crystal  symmetry  case  functional  semilocal IP [eV]  EA (semi-local DFT) [eV]
N5Nb2Ta  Cmcm, no. 63  (110) surface plane, against: water  DFT (r2SCAN)  5.88  4.73